Computed values

Formula; Symmetry; Method; Shear modulus [GPa]; Young's modulus [GPa]
Al7YN8; No. 156; r2SCAN; 99; 252
Sn3As3P; No. 199; r2SCAN+rVV10; 28; 69
Cu4Ga3Ge; R3; r2SCAN; 20; 56
PtTe6; No. 148; r2SCAN+rVV10; 21; 56
MoCs3O4; No. 2; r2SCAN+U; 11; 28
ordered Cs0.5Rb0.5Pb; No. 142; r2SCAN+rVV10; 7; 17
V6Ir5AlO24; No. 44; r2SCAN+U; 55; 141
HfSeS; P21/m; r2SCAN+rVV10; 25; 61